## trigonal intermetallic Zr₂Pd₄ZnAl (P3̄m1), v_Zn×, 72-atom cell
mTASK results
mean density of states in a window of roughly ±0.4 eV centred on EF: 0.484 states/eV per atom

## orthorhombic Cd₅S₃Se₂ (Imm2)
DFT-PBEsol results
formation energy: -0.61 eV/atom

## monoclinic cesium palladium telluride (CsPdTe) (C2/m)
DFT (LDA) results
mean density of states in a window of roughly ±0.2 eV centred on EF: 0.400 states/eV per atom

## orthorhombic HfZr₄CN₄ (Imm2), (010) slab, 9.1 Å film
optPBE-vdW results
remark: doubtful: it includes the strain energy of another functional's geometry
surface energy σ: 1.65 J m-2

## tetragonal sodium chromium oxide (Na₂CrO₄) (I4̄2m), (100) slab, 13.8 Å film
DFT-HSE06 results
surface energy σ: 0.29 J m-2

## triclinic Cd₃Zn₃S₄Se₂ (P1), v_Cd× (next to 2 S and 2 Se), 36-atom cell, from the pure elements
r²SCAN+rVV10 results
remark: doubtful: it includes the strain energy of another functional's geometry
formation energy E_f: 4.00 eV

## trigonal In₃As₂Sb (P3̄m1), Sbᵢ×, 24-atom cell
DFT (LDA) results
mean density of states in a window of roughly ±0.4 eV centred on EF: 0.345 states/eV per atom

## monoclinic magnesium cadmium selenide (MgCd₂Se₃) (C2/m), (110) slab, 11.2 Å film
HISS+SOC results
E_vac − E_VBM: 5.65 eV

## orthorhombic intermetallic Mg₂InBi (Pmmn), (100) slab, 8.0 Å film
DFT-PBEsol results
surface energy σ: 0.39 J m-2

## trigonal AsS₂ (P3̄m1)
PBEsol+D3(BJ) results
mean density of states in a window of roughly ±0.4 eV centred on EF: 0.412 states/eV per atom

## trigonal intermetallic ZrCuSn (P31m), Cu_Zr×, 27-atom cell, from the pure elements
DFT-PBEsol results
formation energy E_f: 1.42 eV

## Pb5SSe2Te2 (I4mm), (110) surface, 8.8 Å film
DFT (LDA) results
E_vac − E_VBM: 4.85 eV

## orthorhombic hafnium cobalt silicide (HfCoSi₃) (Cmmm), (100) slab, 5.7 Å film
r²SCAN+rVV10 results
mean density of states in a window of roughly ±0.2 eV centred on EF: 0.629 states/eV per atom

## orthorhombic RbAu₂PSe₄ (I222)
DFT-HSE06 results
calculated direct band gap: 2.282 eV

## Mn3Fe2Ge3 (P63/mcm), Mo substituting for Fe, 1 in 8
MS-B86bl results
mean density of states in a window of roughly ±0.4 eV centred on EF: 0.488 states/eV per atom
spin polarization around the Fermi energy: -34.97 %
total spin moment per cell: 54.28 μ_B
largest atomic spin magnetic moment: 3.464 μ_B

## monoclinic intermetallic Co₇Ag (Cm)
DFT-r2SCAN results
cell volume per atom: 11.5 A^3/atom